First-principles data

When Ca2In2O5 [Ima2] is calculated with r2SCAN (remark: doubtful), the hole effective mass (harmonic mean over directions) is 0.869 m₀.
We ran HSE06@PBE on Se7TeW4 [P3m1] (under biaxial strain of +2% in the (0001) plane) and found that its calculated band gap Eg is 1.06 eV.
We ran PBE on Mg2ZnO3 [P-3m1] (+2% uniaxial strain along [0001], other dimensions held) (remark: without LO-TO splitting) and found that its ω_max(Γ) is 588 cm^-1.
When LaO6Pb2Ta [Pmm2] is calculated with SevenNet-l3i5 (machine-learned potential) (remark: without LO-TO splitting), the ω_max(Γ) is 811 cm^-1.
We ran HSE06 on a 2D form of S3SeZr2 and found that its calculated lowest direct band-gap energy E_dir is 1.906 eV.
When CrHf2N5Ti2 [Imm2] is calculated with PBEsol, the ρ is 9.458 g/cm³, the average distance from each atom to its closest neighbor is 2.124 Å, the cell parameter a is 3.064 Å, the length of lattice vector b is 4.344 Å, the c is 15.16 Å and the ⟨dNN⟩ (Cr site, 6-fold coordination) is 2.127 Å.
When strontium nitride fluoride (Sr2NF) [R-3m] is calculated with optB88-vdW, the cell volume per atom is 18.9 Å^3/atom.
When AsO7SbSi [P6_3] (10 GPa) is calculated with PBE, the cell parameter a is 4.801 Å, the c is 12.65 Å, the ρ is 4.428 g/cm³, the average distance from each atom to its closest neighbor is 1.743 Å, the minimum first-shell distance around Si is 1.758 Å and the longest Si–X distance (X = first-shell neighbor) is 1.793 Å.
We ran PBEsol on beta-tin(IV) nitride [P6_3/m] (remark: doubtful: it includes the strain energy of another functional's geometry) and found that its ΔEf is 0.22 eV per atom.
When Al3AsPSb [Cm] is calculated with PET-OMat-S+D3(BJ) (machine-learned potential), the cell volume per atom is 23.8 Å^3/atom.
We ran GFN1-xTB (tight binding) on In2PAs [P-4m2] (+1.2% biaxial strain in the (001) plane) (remark: without LO-TO splitting) and found that its ω_max(Γ) is 323 cm^-1.
When Cu3Zn5O8 [Amm2] is calculated with MACE-MPA-0 (machine-learned potential), the lowest ω_opt(Γ) (< 0 if imaginary) is 59.46 cm^-1.